First-principles data

[DFT (r2SCAN)] trigonal PbTaO₂N in P3₁: formation energy = -1.80 eV per atom
[DFT (r2SCAN)] cubic Cs₂KYH₆ in Fm3̄m: formation energy = -0.40 eV per atom
[DFT (r2SCAN)] orthorhombic KBaVO₃(SeO₃) in Pbcm: formation energy = -2.27 eV per atom
[r2SCAN+rVV10] monoclinic Ba₆Hf₃S₁₃ in P2: formation energy = -2.14 eV per atom
[DFT (r2SCAN)] hexagonal La₂CuGa₃ in P6/mmm: formation energy = -0.64 eV per atom
[DFT (r2SCAN)] rhombohedral NaLa₃CdO₆ in R3̄c: formation energy = -2.91 eV per atom
[r2SCAN+rVV10] monoclinic KBa₁₅Fe₈S₃₂ in Cm: formation energy = -1.57 eV per atom
[r2SCAN+rVV10] cubic ordered PbSe₀.₂₅S₀.₇₅ in Pm3̄m: formation energy = -0.66 eV per atom
[r2SCAN+rVV10] rhombohedral Sr₃GeO₅ in R3m: formation energy = -2.81 eV per atom
[r2SCAN+rVV10] Ga3SbAs2 in Imm2: formation energy = -0.34 eV per atom
[r2SCAN+rVV10] Rb8WP4 in Fd-3m: formation energy = -0.39 eV per atom
[DFT (r2SCAN)] tetragonal AlCr₂O₆ in P4₂/mnm: formation energy = -2.32 eV per atom
[vdW-DF3-opt2] orthorhombic OsW₁₇S₃₆ in Amm2: formation energy = -0.84 eV per atom
[DFT (r2SCAN)] AcCu2Si2 in I4/mmm: formation energy = -0.52 eV per atom
[DFT (r2SCAN)] vacancy-ordered double perovskite cesium tellurium iodide: formation energy = -0.95 eV per atom
[DFT (r2SCAN)] hexagonal BaAu₅ in P6/mmm: formation energy = -0.49 eV per atom
[r2SCAN+rVV10] hexagonal ordered Ba₁.₅Sr₁.₅BiN in P6₃/mmc: formation energy = -1.09 eV per atom
[DFT-PBEsol] trigonal Ca₃Ga₃Ge₂SbO₁₄ in P321: formation energy = -2.21 eV per atom
[DFT (r2SCAN)] rhombohedral RbTa₈C₄Se₈ in R3m: formation energy = -0.96 eV per atom
[DFT (r2SCAN)] monoclinic TbLu₃Fe₄Si₈ in Pm: formation energy = -0.59 eV per atom
[DFT (r2SCAN)] hexagonal Ni₄Cu₇Zn in P6₃: formation energy = -0.01 eV per atom
[r2SCAN+U] tetragonal VSbO₅ in P4₁2₁2: formation energy = -1.95 eV per atom
[vdW-DF-cx] rhombohedral Na₂BaBi₃TcO₁₃ in R3: formation energy = -1.43 eV per atom
[r2SCAN+rVV10] GaCl2F in Ama2: formation energy = -1.79 eV per atom
[DFT (r2SCAN)] trigonal Ta₇B₂C₆ in P3̄m1: formation energy = -0.69 eV per atom
[DFT (r2SCAN)] orthorhombic BaCeO(O₂)₂ in Pmmm: formation energy = -2.42 eV per atom
[DFT-PBEsol] cubic HfRuIrIn in F4̄3m: formation energy = -0.58 eV per atom
[DFT (r2SCAN)] trigonal Li₂₃Zr₁₂N₂₃ in P31m: formation energy = -1.28 eV per atom
[DFT-PBEsol] BaSrSiO4 in P212121: formation energy = -3.11 eV per atom
[DFT (r2SCAN)] rhombohedral Zr₂BeB₃ in R3̄: formation energy = -0.86 eV per atom
[r2SCAN+rVV10] orthorhombic AlAsS in Pbam: formation energy = -0.77 eV per atom
[DFT (r2SCAN)] cubic manganese mononitride (MnN) in Fm3̄m, no spin: formation energy = 0.16 eV per atom